Formula, Space group, System, Theory, Result, measured
CsSc2O2N, P-3m1, -, r²SCAN+rVV10, volumetric mass density 5.21 g/cc; energy above the convex hull of competing phases 69 meV/atom; cohesion energy 5.94 eV/atom, -
Hf6NTe2, P21212, no spin, DFT (r2SCAN), volumetric mass density 11.07 g/cc; cohesion energy 6.11 eV/atom; density of states at the Fermi level 0.399 per eV per atom, -
Ag₁₂V₁₂BrF₇₁, "Pm, #6", -, DFT (r2SCAN), volumetric mass density 3.89 g/cc; energy above the convex hull of competing phases 14 meV/atom; cohesion energy 4.13 eV/atom, -
Mo4AgB4Sb, I-42m, -, DFT (r2SCAN), volumetric mass density 8.44 g/cc; cohesion energy 5.61 eV/atom; density of states at the Fermi level 0.38 per eV per atom, -
Rb₂CoSe₂, "Ibam, #72", -, r²SCAN+rVV10, volumetric mass density 4.16 g/cc; energy above the convex hull of competing phases -49 meV/atom; cohesion energy 3.40 eV/atom, -
NaCo₂S₂, "Pnma, #62", -, DFT (r2SCAN), volumetric mass density 4.19 g/cc; energy above the convex hull of competing phases 94 meV/atom; cohesion energy 3.89 eV/atom; density of states at the Fermi level 0.25 per eV per atom, -
Ti₆CN₃, "P2₁/m, #11", -, DFT (r2SCAN), volumetric mass density 5.09 g/cc; energy above the convex hull of competing phases 108 meV/atom; cohesion energy 6.40 eV/atom; density of states at the Fermi level 0.40 per eV per atom, -
CsLuTe₂, "P6₃/mmc, #194", -, r²SCAN+rVV10, volumetric mass density 6.26 g/cc; energy above the convex hull of competing phases -75 meV/atom; cohesion energy 4.17 eV/atom, -
NiRhPb₃, "Pnma, #62", -, DFT-PBEsol, volumetric mass density 12.09 g/cc; energy above the convex hull of competing phases 92 meV/atom; density of states at the Fermi level 0.47 per eV per atom, -
Cs2AuH2, I4/mmm, -, r²SCAN+rVV10, volumetric mass density 4.24 g/cc; energy above the convex hull of competing phases 53 meV/atom; cohesion energy 2.27 eV/atom; density of states at the Fermi level 0.35 per eV per atom, -
Sr₆CrTi₅IrV₁₁O₄₈, "P1, #1", -, DFT (r2SCAN), volumetric mass density 3.78 g/cc; energy above the convex hull of competing phases 12 meV/atom; cohesion energy 6.04 eV/atom, -
Sc2ZrWOs4, P4/mmm, -, DFT (r2SCAN), volumetric mass density 14.37 g/cc; energy above the convex hull of competing phases 2 meV/atom; cohesion energy 7.22 eV/atom; density of states at the Fermi level 0.15 per eV per atom, -
1T-HfSe₂, "P3̄m1, #164", -, r²SCAN+rVV10, volumetric mass density 7.38 g/cc; energy above the convex hull of competing phases -212 meV/atom; cohesion energy 5.58 eV/atom, density = 7.46 g/cm³
CsY₆Au₁₄, "P4/mmm, #123", -, DFT (r2SCAN), volumetric mass density 11.78 g/cc; energy above the convex hull of competing phases 82 meV/atom; cohesion energy 4.24 eV/atom; density of states at the Fermi level 0.44 per eV per atom, -
CoNiBeSi, "P4/nmm, #129", -, DFT (r2SCAN), volumetric mass density 6.66 g/cc; energy above the convex hull of competing phases 2 meV/atom; cohesion energy 4.97 eV/atom; density of states at the Fermi level 0.33 per eV per atom, -
CdInGaGeN₄, "I4̄, #82", -, DFT (r2SCAN), volumetric mass density 6.70 g/cc; energy above the convex hull of competing phases 36 meV/atom; cohesion energy 3.87 eV/atom, -
BaFeO₄, "Pnma, #62", -, DFT (r2SCAN), volumetric mass density 4.69 g/cc; energy above the convex hull of competing phases -12 meV/atom; cohesion energy 4.91 eV/atom, -
BaMg2Ga2N4, P4/m, -, r²SCAN+rVV10, volumetric mass density 5.31 g/cc; energy above the convex hull of competing phases -27 meV/atom; cohesion energy 4.31 eV/atom, -
Co₅SiB₂, "I4/mcm, #140", -, DFT (r2SCAN), volumetric mass density 7.74 g/cc; energy above the convex hull of competing phases 17 meV/atom; cohesion energy 5.34 eV/atom; density of states at the Fermi level 0.35 per eV per atom, -
La₄O₄SeS₂, "Amm2, #38", -, DFT (r2SCAN), volumetric mass density 5.60 g/cc; energy above the convex hull of competing phases 2 meV/atom; cohesion energy 6.37 eV/atom, -
SrGa₂S₄, "Fddd, #70", -, r²SCAN+rVV10, volumetric mass density 3.63 g/cc; energy above the convex hull of competing phases -47 meV/atom; cohesion energy 4.29 eV/atom, -
YMgAlGeO₆, "Ibca, #73", -, DFT (r2SCAN), volumetric mass density 4.67 g/cc; energy above the convex hull of competing phases 39 meV/atom; cohesion energy 6.01 eV/atom, -
Sc₂ZrTi₂N₅, "R3̄m, #166", -, DFT-PBEsol, volumetric mass density 5.50 g/cc; energy above the convex hull of competing phases 30 meV/atom; density of states at the Fermi level 0.28 per eV per atom, -
Ti₃NbC₂N₂, "R3̄m, #166", -, DFT-PBEsol, volumetric mass density 6.05 g/cc; energy above the convex hull of competing phases 21 meV/atom; density of states at the Fermi level 0.37 per eV per atom, -